According to rev-vdW-DF2, the band of the Si-O stretch of OH bonded to Si (the lower in wavenumber of 2 such; 8 modes per cell) at the reacting site before the step O-H* + MoO2Cl2 → O-MoO2Cl* + HCl on OH/4H-SiC(0001) (1 ML, Si on-top sites) (cell covering 1.0 square nanometres) (remark: not checked against measurements; an idealized termination) has an infrared intensity (per cell, field normal to the surface) of 0.8 km/mol. According to DFT (r2SCAN), a Zn atom (bonded to 4 O; 3.37 Å from the defect) at an O vacancy (charge 0; the missing O was bonded to 2 Ga and 1 Zn; nearest metals Ga at 1.6 Å, Ga at 1.8 Å, Zn at 2.5 Å, Zn at 3.0 Å and Zn at 3.4 Å) in a-Ga-Zn-O (cation ratio Ga:Zn = 1:5) (remark: such values missed their lab check; a learned potential made the glass) has a quadrupole coupling C_Q of ⁶⁷Zn of 21.2 MHz and a field-gradient asymmetry η of 0.37. At the DD-PBE0 on HSE06 geometries level, substitutional N on the O site next to substitutional N on the O site in monoclinic zirconium(IV) oxide [P2_1/c] (charge -1, spin 1/2, on the O site with 4 Zr at a mean 2.21 Å and the O site with 4 Zr at a mean 2.21 Å, about Ci symmetry, nucleus: O with 4 Zr at 2.15 to 2.30 Å, 2.79 Å from the atom with the most spin, mean of 2 alike) (remark: this charge is never the stable one; the sign means little, as η is near 1) shows a quadrupole coupling eQVzz/h of ¹⁷O of 0.66 MHz. According to hybrid DFT (HSE06), Ni on Ga's site in zinc-blende GaP [F-43m] (in its lowest form at each charge) (remark: not checked against measurements) has a transition level above valence band (-1/-2) of 1.64 eV, a pressure coefficient of the transition level's height above the valence band (-1/-2) of -9 meV/GPa and a pressure coefficient of the transition level's depth below the conduction band (-1/-2) of -11 meV/GPa. When GaP (F-43m) is measured, the defect level above the valence band is 1.55 eV (for Ni, double acceptor (-/=)). According to DFT (r2SCAN), an O atom (neighbours Zn at 2.02 Å (which has 3 O), In at 2.16 Å (5 O), In at 2.20 Å (6 O), In at 2.24 Å (6 O); 3.2 Å from the defect) at interstitial H (charge -1; as H on metal; nearest metals Zn at 1.6 Å, Zn at 1.7 Å, In at 2.9 Å, In at 3.3 Å and Zn at 3.6 Å) in a-In-Zn-O (cation ratio In:Zn = 2:1) (remark: not checked against measurements; a learned potential made the glass; usually not the lowest form at this charge; includes a lasting rearrangement of the glass; without the cell's charged background, about 0.2 eV higher per unit of positive charge; with the core hole its sign may differ) has an initial-state O 1s binding-energy shift (relative to its element's mean in the defect-free film) of 0.26 eV and an initial-state O 1s binding-energy shift (relative to the same atom without the defect) of 0.79 eV. According to rev-vdW-DF2, AlH2(EtCp) adsorbed on Al-terminated NiAl(100) (remark: an adsorbate's ring lies on the surface, and has nearly left its metal) has a zero-point energy change on adsorption of -0.03 eV, a net Bader charge on the adsorbate of -2.91 e, a work function change on adsorption (one adsorbate per 1.0 nm²) of -0.11 eV and a highest harmonic wavenumber of the adsorbate of 2998 cm-1. According to HSE06 ΔSCF, an In atom (bonded to 5 O at 2.05 to 2.32 Å; 2.2 Å from the defect's centre; 3.8 Å into the amorphous In3GaZn2O8 from the interface) at an O vacancy with added 2 H (charge +4; 2.1 Å into the amorphous In3GaZn2O8 from the interface) in a stack of all-amorphous HfO2-on-In3GaZn2O8 stack (remark: atoms' shifts narrowly missed their lab check; one small model of the interface; includes a wider rearrangement of the stack; the passivant doesn't stay bonded at the defect) has a core-level In 3d binding-energy shift (relative to the same atom without the defect) of 1.38 eV. At the DFT (r2SCAN) level, the recoil ejection of F from the surface of Si0.5Ge0.5 (100) (2×1) dimer-reconstructed surface, one H per dimer atom, partly F-substituted (6.5 F/nm² in place of H) (PKA: outermost F with 1 F–Si bond to the surface, direction: outward normal, cell: 1.22 nm², temperature: 0 K) (remark: not checked against measurements) shows a frozen-atom removal energy (to take neutral F far away with every atom frozen) of 6.68 eV.